Q: What does DFT (r2SCAN) give for K₃PO₄ (Pnma, orthorhombic)?
A: The average phonon frequency of the K atoms is 135 cm-1, the average phonon frequency of the P atoms is 626 cm-1 and the average phonon frequency of the O atoms is 450 cm-1.

Task: estimate the r2SCAN+rVV10 result for BaSrGaGeN (P2₁/m, monoclinic).
Answer: phonon band center 175 cm-1, θ_D (from mean phonon frequency) 335 K, largest gap in the vibrational density of states (VDOS) 253 cm-1, zero-point energy 32.5 meV atom⁻¹ and specific heat capacity at constant volume c_V (T = 298 K) 0.302 J g⁻¹ K⁻¹

Q: What does DFT (r2SCAN) give for TaRu₃ (I4/mmm, tetragonal)?
A: The average phonon frequency of the Ta atoms is 116 cm-1 and the average phonon frequency of the Ru atoms is 163 cm-1.

Task: estimate the DFT (r2SCAN) result for Ba3Ga2Ge4O14 (P321).
Answer: average phonon frequency of the Ba atoms 107 cm-1, average phonon frequency of the Ga atoms 250 cm-1, average phonon frequency of the Ge atoms 289 cm-1 and average phonon frequency of the O atoms 455 cm-1

Q: What does r2SCAN+rVV10 give for Mn(SCN)₂ (C2/m, monoclinic)?
A: The average phonon frequency of the Mn atoms is 150 cm-1, the average phonon frequency of the C atoms is 752 cm-1, the average phonon frequency of the N atoms is 562 cm-1 and the average phonon frequency of the S atoms is 251 cm-1.

Q: What does DFT (r2SCAN) give for Y2Si2O7 (Pnma)?
A: The average phonon frequency of the Y atoms is 183 cm-1, the average phonon frequency of the Si atoms is 594 cm-1 and the average phonon frequency of the O atoms is 488 cm-1.

Q: What does DFT (r2SCAN) give for GdOs₂CP (Cmcm, orthorhombic)?
A: The average phonon frequency of the Gd atoms is 118 cm-1, the average phonon frequency of the Os atoms is 139 cm-1, the average phonon frequency of the C atoms is 609 cm-1 and the average phonon frequency of the P atoms is 320 cm-1.

Q: What does DFT (r2SCAN) give for Y₆PtO₁₂ (R3̄, rhombohedral)?
A: The phonon band center is 323 cm-1, the θ_D (from mean phonon frequency) is 619 K, the largest gap in the vibrational density of states (VDOS) is 0 cm-1, the zero-point energy is 60.0 meV atom⁻¹ and the specific heat capacity at constant volume c_V (T = 298 K) is 0.412 J g⁻¹ K⁻¹.

Q: What does DFT (r2SCAN) give for YNiSi₃ (Cmmm, orthorhombic)?
A: The average phonon frequency of the Y atoms is 161 cm-1, the average phonon frequency of the Ni atoms is 221 cm-1 and the average phonon frequency of the Si atoms is 291 cm-1.

Q: What does DFT (r2SCAN) give for Ru₂HfSi (Fm3̄m, cubic)?
A: The average phonon frequency of the Ru atoms is 198 cm-1, the average phonon frequency of the Hf atoms is 156 cm-1 and the average phonon frequency of the Si atoms is 265 cm-1.

Task: estimate the DFT (r2SCAN) result for monoclinic AgSbS₂ (C2/c, monoclinic).
Answer: average phonon frequency of the Ag atoms 71 cm-1, average phonon frequency of the Sb atoms 112 cm-1 and average phonon frequency of the S atoms 226 cm-1

Task: estimate the r2SCAN+rVV10 result for Sr₅As₂OSe (Cmc2₁, orthorhombic).
Answer: average phonon frequency of the Sr atoms 117 cm-1, average phonon frequency of the As atoms 119 cm-1, average phonon frequency of the O atoms 324 cm-1 and average phonon frequency of the Se atoms 126 cm-1

Q: What does DFT (r2SCAN) give for Mg₅MnSe₆ (C2/m, monoclinic)?
A: The average phonon frequency of the Mg atoms is 200 cm-1, the average phonon frequency of the Mn atoms is 126 cm-1 and the average phonon frequency of the Se atoms is 132 cm-1.

Task: estimate the r2SCAN+U result for MgCoO₂ (P2₁/m, monoclinic).
Answer: average phonon frequency of the Mg atoms 340 cm-1, average phonon frequency of the Co atoms 214 cm-1 and average phonon frequency of the O atoms 419 cm-1

Q: What does r2SCAN+U give for Tl₂Mn₂O₇ (Fd3̄m, cubic)?
A: The average phonon frequency of the Tl atoms is 100 cm-1, the average phonon frequency of the Mn atoms is 324 cm-1 and the average phonon frequency of the O atoms is 428 cm-1.

Q: What does DFT (r2SCAN) give for RhSnTe (P2₁/c, monoclinic)?
A: The average phonon frequency of the Rh atoms is 171 cm-1, the average phonon frequency of the Sn atoms is 135 cm-1 and the average phonon frequency of the Te atoms is 132 cm-1.